compound & case & theory & remark & quadrupole coupling C_Q of ¹⁷O [MHz] & field-gradient asymmetry η \\
\hline
amorphous InGaZnO4 (cooled at 3 K/ps) & O atom (bonded to 1 In, 1 Ga and 2 Zn; 2.77 Å from the defect) at an O vacancy (charge +2; the missing O was bonded to 3 In and 1 Zn; nearest metals In at 2.2 Å, In at 2.3 Å, In at 2.6 Å, Zn at 2.7 Å and Ga at 3.1 Å) & r²SCAN & such values missed their lab check; a learned potential made the glass & 2.31 & 0.70 \\